Computed values

crystal & space group & case & functional & ionisation energy [eV] \\
\hline
(11$\bar{2}$0) Cd$_3$Mg$_2$Te$_5$ surface & #160 & 9.2 Å thick layer & PBEsol & 5.52 \\
(100) TiCaN$_2$ surface & #59 & 9.0 Å thick layer & HISS & 4.47 \\